Pt4 Si4 Zr3 (space group Immm, No. 71) by LAK → DOS near EF (about ±0.4 eV) 0.288 states/eV per atom
Al1 C1 Ti3 (space group R-3m, No. 166), Br_C defect, site fraction 1/7 by HSE06 → DOS near EF (about ±0.4 eV) 0.537 states/eV per atom
C1 La5 Se4 (space group I4, No. 79), S_Se defect, site fraction 1/12 by r²SCAN → DOS near EF (about ±0.4 eV) 0.454 states/eV per atom
Al5 Co1 Ni2 Ru2 (space group P4mm, No. 99), Va_Co× defect, supercell size: 40 atoms by PBEsol → DOS near EF (about ±0.4 eV) 0.447 states/eV per atom, DOS spin polarization near EF 0.36 %, total spin moment per cell 0.697 Bohr magnetons, maximum local spin moment 0.351 Bohr magnetons
Ga1 Sc3 Zn2 (space group P4/mmm, No. 123), Hᵢ× defect, supercell size: 24 atoms by HSE06 → DOS near EF (about ±0.4 eV) 0.453 states/eV per atom
Ge4 N3 Sc10 (space group I4/mmm, No. 139), Va_N× defect (site 2 of 2), supercell size: 34 atoms by r²SCAN → DOS near EF (about ±0.4 eV) 0.663 states/eV per atom
Mo1 Si1 (space group P4/nmm, No. 129), Hᵢ× defect, supercell size: 32 atoms by PBEsol → DOS near EF (about ±0.4 eV) 0.355 states/eV per atom
Pt12 Sc3 Ta1 (space group P4/mmm, No. 123) by r2SCAN+D3(BJ) → DOS near EF (about ±0.4 eV) 0.424 states/eV per atom
Mo3 Se6 Ta1 Te2 (space group P1, No. 1) by vdW-DF-cx → DOS near EF (about ±0.4 eV) 0.389 states/eV per atom
Ni6 Ta1 Zn1 (space group P4/mmm, No. 123), Va_Ni× defect (next to 8 Ni, 2 Ta and 2 Zn), supercell size: 32 atoms by PBEsol → DOS near EF (about ±0.4 eV) 0.850 states/eV per atom
C2 In3 La9 (space group P-3m1, No. 164), Inᵢ× defect, supercell size: 28 atoms by HSE12s → DOS near EF (about ±0.4 eV) 0.634 states/eV per atom
Ag7 Ba2 Mg1 (space group P-4m2, No. 115), Mg_Ag× defect (site 4 of 5), supercell size: 30 atoms by r²SCAN → DOS near EF (about ±0.4 eV) 0.411 states/eV per atom